Simulation summary

near-interface O vacancy with 2 N substituted for 2 O beside it, for amorphous SiO2 on amorphous InGaZnO4, in the amorphous InGaZnO4, 0.8 Å away from interface 1 by HISS (remark: one site in one model; one charge is only metastable; involves a charge at which two N have bonded as N2 or its anion; includes a wider rearrangement of the stack; an unsure charge correction; the same calculation in HSE06 missed its lab check) → transition level above valence band of amorphous InGaZnO4 (+5/+4) 3.57 eV
nitrogen on the oxygen site near the interface of a-Al2O3 on a-InGaZnO4, in the amorphous InGaZnO4, 0.6 Å away from interface 2 by TASK (remark: one site in one model; one charge is only metastable; the glass itself may hold the carrier; includes a wider rearrangement of the stack; an unsure charge correction; the same calculation in HSE06 missed its lab check) → transition level above valence band of amorphous InGaZnO4 (+2/+1) -0.70 eV